* β-Si3N4(0001) with 6.0 NH2/nm² and 6.0 NH/nm², band of the symmetric N-H stretch of NH2 bonded to Mo (one mode per cell) at the reacting site after the step N-MoCl4* + NH3 → N-MoCl3(NH2)* + HCl (earlier: MoCl5 binds at N-H and loses Cl as HCl; one surface proton had also moved), 1.5 nm² cell: r2SCAN+rVV10 (remark: not checked against measurements; the product may have lower forms) IR band intensity per simulation cell (electric field along the surface normal) 3.9 km/mol
* amorphous SiO2 surface with 4.1 OH groups per nm², band of the Si-O stretch of OH bonded to Si (mixed with the motion of the slab's own bonds; one mode per cell) at the reacting site before the step O-H* + SiMe3(OEt) → O-SiMe3* + EtOH, 1.5 nm² cell: rev-vdW-DF2 (remark: not checked against measurements; one small patch, and a learned potential made the glass; less sure, as it couples to atoms that were held) IR band intensity per simulation cell (electric field along the surface normal) 0.8 km/mol
* Si(001)-(2×1):Cl surface, band of the antisymmetric Si-Cl stretch of Cl bonded to Si (2 modes per cell) at the reacting site after the step SiCl2(g) + Cl* → SiCl3* (at a surface Ge atom next to Si), 2.4 nm² cell: r2SCAN+rVV10 (remark: not checked against measurements; this method's intensities are noisy on Si and Ge, and weak ones by twofold or more; the product may have lower forms) IR band intensity per simulation cell (electric field along the surface normal) 25 km/mol